First-principles data

Compound; Space group; System; Theory; Result
GeO6Si2; C222, No. 21; (001) plane strained biaxially by +2.25%; r2SCAN+D3(BJ); V/N 15 Å³ per atom
AgKS6Ta2; Cmmm, No. 65; -; r2SCAN meta-GGA; density of states within about 0.2 eV of the Fermi energy 0.194 states/eV per atom
phenacite-type germanium(IV) nitride; -; -1.5% axial strain in the [1-100] direction; DFT (PBEsol); "strain energy 1.855 meV atom⁻¹; longitudinal stress in uniaxial tension (+) or compression (−) -3.065 GPa"
ordered Mg0.5Zn0.5Se; Cm, No. 8; -; rev-vdW-DF2+U; CBM effective mass 0.15 m_0